GGA-PBEsol predicts that rock-salt YN (Fm-3m) has an a of 4.857 Å. When it is measured, a = 4.877 Å (NaCl type, 296 K).